When Zn3O2(CO3) in C2 (nonmagnetic calculation) is calculated with r²SCAN+rVV10, the computed minimum vertical gap between the valence and conduction bands is 2.78 eV.
We ran r²SCAN+U+rVV10 on Ni3Ti5Cl24 in C2/m and found that its incompressibility is 16 GPa.
When YMo2N5 in Cmce is calculated with r2SCAN, the D_calc is 6.74 g/cm^3, the formation energy with respect to competing phases is -64 meV/atom and the atomisation energy per atom is 5.84 eV/atom.
We ran r²SCAN+U on CoF2 in Pbca and found that its net spin moment is 0.00 Bohr magnetons per atom.
When LiNiN in Pmc2_1 is calculated with r2SCAN, the enthalpy of formation is -0.11 eV/atom.
When CaCdSe2 in Pmn2_1 is calculated with r2SCAN, the enthalpy of formation is -1.53 eV/atom.
When Ba3IrO5 in P42_12 is calculated with r2SCAN, the enthalpy of formation is -2.29 eV/atom.
We ran r²SCAN+rVV10 on an AuAs3(111) slab in I-42d and found that its surface energy γ is 0.47 J/m2.
We ran HSEsol on Ba2Sb2Te5 in P2_1/c (nonmagnetic calculation) and found that its computed E_gap is 0.97 eV.
When Cr2GeN in Cmcm is calculated with r2SCAN, the mean atomic volume is 11.7 A^3/atom.
When Sr7Cu4Tc6O21 in P2/c is calculated with r²SCAN+U, the net spin moment is 0.00 Bohr magnetons per atom.
When Ag2CdGeO4 in C2/c is calculated with r2SCAN, the enthalpy of formation is -1.09 eV/atom.